Computed values

Q: What does rev-vdW-DF2 with HSE06 band edges give for tin on the aluminum site (Sn_Al) in Al₇BN₈ (space group Cm) (at the 4b lattice site of an ordered alloy, with 4 nitrogen neighbours averaging 1.90 Å from the site, atoms exchanged with the pure elemental phases) (remark: not checked against measurements)?
A: The defect formation energy with EF halfway between the VBM and CBM is 4.08 eV and the defect charge state q (EF at midgap) is 1 e.

Q: What does rev-vdW-DF2 with HSE06 band edges give for arsenic on the hafnium site (As_Hf) in ordered Hf₀.₅Zr₀.₅O₂ (space group P-1) (ordered structure, atoms exchanged with the bulk elements) (remark: not checked against measurements)?
A: The defect formation energy with EF halfway between the VBM and CBM is 7.66 eV and the defect charge state q (EF at midgap) is -1 e.

Q: What does rev-vdW-DF2 with HSE06 band edges give for Ti on Si's site in beta-Si3N4 (space group P63/m) (with the pure elements as reservoirs) (remark: not checked against measurements)?
A: The defect formation energy with EF halfway between the VBM and CBM is 0.26 eV and the defect charge state q (EF at midgap) is 0.00 e.

Task: estimate the r2SCAN with HSE06 band edges result for germanium on the niobium site (Ge_Nb) in ferroelectric lithium niobate (Δμi = 0 for all elements, relative to the elemental phases) (remark: not checked against measurements).
Answer: defect formation energy with EF halfway between the VBM and CBM 5.44 eV and defect charge state q (EF at midgap) -1 e

Task: estimate the DFT-HSE06 result for Pt on Ga's site in β-Ga2O3 (space group C2/m) (on the 4i site with 6 O neighbours at a mean 2.00 Å, with the pure elements as reservoirs) (remark: a lower state may be missing; a hybrid suits this metal reservoir poorly; not checked against measurements).
Answer: defect formation energy with EF halfway between the VBM and CBM 3.54 eV, defect charge state q (EF at midgap) 1 e, charge-state +2 formation energy (EF at the VB maximum) 1.32 eV, charge-state +1 formation energy (EF at the VB maximum) 1.43 eV, charge-state 0 formation energy (EF at the VB maximum) 4.96 eV and charge-state -1 formation energy (EF at the VB maximum) 9.01 eV

Q: What does rev-vdW-DF2 with HSE06 band edges give for B on In's site in ZnInGaO4 (space group R3m) (with the pure elements as reservoirs) (remark: not checked against measurements)?
A: The defect formation energy with EF halfway between the VBM and CBM is 0.39 eV and the defect charge state q (EF at midgap) is 0.00 e.

Task: estimate the r2SCAN with HSE06 band edges result for Hf on Al's site in GaAl7N8 (space group Cm) (an ordered alloy, on the 4b site with 4 N neighbours at a mean 1.89 Å, with the pure elements as reservoirs) (remark: not checked against measurements).
Answer: defect formation energy with EF halfway between the VBM and CBM 0.46 eV and defect charge state q (EF at midgap) 1 e

Q: What does r2SCAN with HSE06 band edges give for interstitial Mo in InAl7N8 (space group Cm) (an ordered alloy, with the pure elements as reservoirs) (remark: a lower state may be missing; an unsure finite-size correction; not checked against measurements)?
A: The defect formation energy with EF halfway between the VBM and CBM is 6.93 eV and the defect charge state q (EF at midgap) is 2 e.

Task: estimate the DFT-HSE06 result for gallium on the tin site (Ga_Sn) in tetragonal tin monoxide (Δμi = 0 for all elements, relative to the elemental phases) (remark: an unsure finite-size correction; not checked against measurements).
Answer: defect formation energy with EF halfway between the VBM and CBM 0.28 eV, defect charge state q (EF at midgap) -1 e and charge-state -1 formation energy (EF at the VB maximum) 0.45 eV

Task: estimate the rev-vdW-DF2 with HSE06 band edges result for bismuth on the sulfur site (Bi_S) in 2H-tungsten disulfide (Δμi = 0 for all elements, relative to the elemental phases) (remark: not converged with the cell's size; not checked against measurements).
Answer: defect formation energy with EF halfway between the VBM and CBM 2.64 eV and defect charge state q (EF at midgap) -1 e

Q: What does rev-vdW-DF2 with HSE06 band edges give for sulfur on the tellurium site (S_Te) in rhombohedral antimony telluride (space group R-3m) (Wyckoff 6c, CN = 3 (Sb), d_avg = 3.00 Å, μi = μi(elemental phase)) (remark: an unsure finite-size correction; not checked against measurements)?
A: The defect formation energy with EF halfway between the VBM and CBM is -0.05 eV and the defect charge state q (EF at midgap) is 0.00 e.

Task: estimate the r2SCAN+rVV10 with HSE06 band edges result for magnesium on the molybdenum site (Mg_Mo) in 2H-molybdenum diselenide (space group P6₃/mmc) (Δμi = 0 for all elements, relative to the elemental phases) (remark: not checked against measurements).
Answer: defect formation energy with EF halfway between the VBM and CBM 2.44 eV and defect charge state q (EF at midgap) -1 e

Task: estimate the rev-vdW-DF2 with HSE06 band edges result for aluminum on the tellurium site (Al_Te) in paratellurite (tellurium dioxide) (Δμi = 0 for all elements, relative to the elemental phases) (remark: not checked against measurements).
Answer: defect formation energy with EF halfway between the VBM and CBM -4.05 eV and defect charge state q (EF at midgap) -1 e

Q: What does rev-vdW-DF2 with HSE06 band edges give for scandium on the aluminum site (Sc_Al) in B3 aluminum arsenide (Δμi = 0 for all elements, relative to the elemental phases) (remark: not checked against measurements)?
A: The defect formation energy with EF halfway between the VBM and CBM is -0.20 eV and the defect charge state q (EF at midgap) is 0.00 e.

Q: What does r2SCAN with HSE06 band edges give for germanium on the zinc site (Ge_Zn) in zincblende zinc selenide (Δμi = 0 for all elements, relative to the elemental phases) (remark: not checked against measurements)?
A: The defect formation energy with EF halfway between the VBM and CBM is 2.40 eV and the defect charge state q (EF at midgap) is 1 e.

Task: estimate the r2SCAN with HSE06 band edges result for arsenic on the oxygen site (As_O) in cubic dysprosium oxide (Δμi = 0 for all elements, relative to the elemental phases) (remark: the guest's 4f shell is frozen; not checked against measurements).
Answer: defect formation energy with EF halfway between the VBM and CBM 7.24 eV and defect charge state q (EF at midgap) 1 e